Computed values

Formula; Symmetry; Case; Method; Remark; WF [eV]; experiment
Pd₂AsTe; -; (11-20) film, thickness ≈ 8 Å, Se substituted for the outermost Te; HSE06; -; 5.10; -
Hf2PtGe2; C2/m; (010) surface, 6.1 Å film; HSE06; -; 4.49; -
Ca2LaAg2Ge2; R-3m; (11-20) surface, 11.4 Å film; r2SCAN; -; 3.23; -
TaMoS₂Te₂; -; W(Ta) defect in a sheet, substituted fraction x = 1/6; PBEsol; doubtful; 4.82; -
CoPt₂Pd intermetallic; P4/mmm; (110) surface plane, 3.8 Å thick; HSE06; doubtful: the run may have ended in a false, metastable or unconverged electronic or spin state; 5.25; -
Nb₄InB₂P(112̄0) surface; P6̄m2; 8.2 Å thick; PBEsol; -; 3.86; -
CoPt3Ni3; -; (010) film, about 7 Å thick (on the ordered crystal's own axes), with Ru for the outermost Pt; PBEsol; -; 5.12; -
Pt₂Pd₂Ni₅ intermetallic; C2/m; (001) surface plane, 11.0 Å thick; PBEsol; -; 5.29; -
Mn₄CoAl₅ intermetallic; P4/mmm; (110) surface plane, 7.8 Å thick; PBEsol; -; 4.68; -
full-Heusler TiFe₂Si(110) surface; -; 8.0 Å thick; HSE06; -; 4.19; -
Heusler ScCu2Ga; Fm-3m; (110) surface, 6.5 Å film; WC; -; 3.70; -
Mg₂FeGa₃ intermetallic; Cmcm; (010) surface plane, 8.5 Å thick; PBEsol; -; 3.89; -
TiRu₂Ge (titanium ruthenium germanide); -; (110) film, ~8 Å thick; WC; -; 4.26; -
La4RuAu; C2/c; (010) surface, 12.7 Å film; r2SCAN+SOC; -; 2.97; -
Y5ScCu4; P4/mmm; (110) surface, 4.8 Å film; HISS; -; 3.00; -
CoAu₂CuSn₄ intermetallic; P3m1; (112̄0) surface plane, 8.2 Å thick; r2SCAN; -; 4.53; -
Pd₂In₃ intermetallic; -; (100) film, thickness ≈ 11 Å, Sn substituted for the outermost In; r2SCAN; -; 4.52; -
VO2; I4/m; (100) surface, 15.0 Å film; LDA; -; 5.80; VO2 (P21/c): work function 4.81 eV
VRh; Cmmm; (100) surface, 17.3 Å film; HISS; -; 4.58; -
Fe₈Co₂Si (iron cobalt silicide); C2/m; (100) surface plane, 6.9 Å thick; r2SCAN; -; 4.39; -
TiPdSi; Pnma; (001) surface, 11.0 Å film; r2SCAN; -; 3.92; -
Ta2S; -; sheet; vdW-DF3-opt2; -; 4.14; -
Nb2W; -; (001) film, about 10 Å thick, with Mo for the outermost Nb; HSE06; -; 3.66; -
FePtNi2; I4/mmm; (100) surface, 7.3 Å film; PBEsol; -; 4.90; -